Compound, Space group, System, Method, Remark, Result
ZrN, P63/mmc, -0.5% uniaxial strain along [0001], AM05, doubtful, average vF 4.761 10⁵ m/s
Al5C3N, P63/mmc, -1% uniaxial strain along [0001], MS2, -, electron band mass 0.35 m0
ScSb3Se2Te4, -, "freestanding sheet, +4.8% in-plane uniaxial strain perpendicular to the shortest lattice vector, other dimensions fixed", HSE06, -, theoretical band gap 1.16 eV
B2 cobalt aluminide, -, -1% biaxial strain parallel to (001), PBE, -, atomic volume 11.5 A^3/atom
clinopyroxene calcium magnesium metasilicate, -, -0.75% axial strain in the [010] direction, PET-OMat-S (machine-learned potential), -, strain energy Es 0.274 meV atom⁻¹; tension-positive uniaxial stress -1.006 GPa
Hg2Ca2AsSb, "P4mm, tetragonal", -, PBEsol, -, heat of formation -0.62 eV atom⁻¹
NaSc2FeO6, "R-3, rhombohedral", -, PBEsol, -, magnetic moment per atom 0.30 μB/atom
sodium lanthanum titanate, "P4/mmm, tetragonal", -, r2SCAN, doubtful, electron band mass 0.62 m0
RuPt5GeSi5, Pm, -, PBEsol, -, "near-Fermi-level density of states (DOS, window half-width ≈ 0.4 eV) 0.258 states/eV per atom"
Al2NP, P3m1, -, PBE+D3(BJ), -, heat of formation -0.49 eV atom⁻¹
Ba4AlGa3Si4H4, P3m1, -, MACE-MPA-0 (machine-learned potential), -, atomic volume 20.9 A^3/atom
In2GaAlN4, "P3m1, trigonal", "P3m1 ordering, 10% unlike pairs", WC, doubtful: it includes the strain energy of another functional's geometry, "E − E(P3m1 order, 20% unlike pairs) -3.035 meV atom⁻¹"
In5AlAs6, "P-4m2, tetragonal", external pressure of 6 GPa, r2SCAN, -, hole effective mass (harmonic mean over directions) 0.134 m0
Ge2Ga2Te5, P-3m1, -, rev-vdW-DF2, -, lattice parameter a 4.131 angstrom; c-axis length 16.51 angstrom; mass density 6.280 g cm⁻³; average distance from each atom to its closest neighbor 2.843 angstrom
Al2PAs, P-4m2, -, PET-OMAD-S (machine-learned potential), -, atomic volume 21.6 A^3/atom
MnFeCoNi, P3m1, -, MACE-MPA-0 (machine-learned potential), -, heat of formation 0.04 eV atom⁻¹
MoSSe, -, "sheet, +2% biaxial strain in its plane", rSCAN, -, "hole effective mass (harmonic mean over directions) 2.170 m0; strain energy Es 11.35 meV atom⁻¹; average in-plane stress σ2D (+ tensile, − compressive) 2.949 N/m"
Pt8GeSi7, "Pm, monoclinic", +1.2% biaxial strain parallel to (001), PBE, -, maximum first-shell Si–neighbour separation r_max 2.954 angstrom; strain perpendicular to the (001) plane -1.080 %
Zr2RuN3, P-3m1, -, PBE, -, "near-Fermi-level density of states (DOS, window half-width ≈ 0.2 eV) 0.347 states/eV per atom"
NbPt3S6Se2, P2/m, -2% biaxial strain in the (100) plane, GFN1-xTB (tight binding), -, "near-Fermi-level density of states (DOS, window half-width ≈ 0.4 eV) 0.655 states/eV per atom; strain energy Es 0.543 meV atom⁻¹; average in-plane stress (tensile positive) -0.274 GPa"
InS, P63/mmc, -, PBE+D3(BJ), -, second-order elastic constant C33 40.67 GPa; second-order elastic constant C44 10.32 GPa; polycrystalline Poisson's ratio ν (Hill average) 0.273
MnNBr, "Cmmm, orthorhombic", external pressure of 6 GPa, HSE06, -, maximum spin magnetic moment on a single atom 3.259 μ_B
Pt5RuGe2Si, Pm, +1% biaxial strain in the (100) plane, PET-OMat-S (machine-learned potential), -, atomic volume 15.6 A^3/atom
YAl3O6, "C2/m, monoclinic", -2.4% biaxial strain parallel to (001), vdW-DF-cx, doubtful, hole effective mass (harmonic mean over directions) 1.256 m0